Computed values

Crystal & Space group & Functional & Re(ε) at 633 nm & Imaginary part of the dielectric constant at a wavelength of 633 nm \\
\hline
ZrTe$_2$ & C2/m & r²SCAN+rVV10 & 14 & 9.9 \\
CaPdSn & P-62m & DFT-r2SCAN & -4.0 & 15 \\